compound & space group & case & functional & lattice thermal conductivity in its best direction at 300 K by the Boltzmann equation in HSE06 [W/(m K)] & mean lattice thermal conductivity with one isotope of each element at 300 K by the Boltzmann equation in HSE06 [W/(m K)] & share of the heat-carrying phonons' scattering that is by four-phonon collisions at 300 K by the Boltzmann equation in HSE06 [%] & free path beyond which half of the heat is carried at 300 K by the Boltzmann equation in HSE06 [nm] & lattice thermal conductivity along a at 300 K by the Boltzmann equation in HSE06 [W/(m K)] & lattice thermal conductivity along b at 300 K by the Boltzmann equation in HSE06 [W/(m K)] \\
\hline
GaAlO$_{3}$ & R-3 & temperature: 300 & HSE06 & 16.72 & 15.57 & 3.8 & 62.8 & 14.82 & 14.82 \\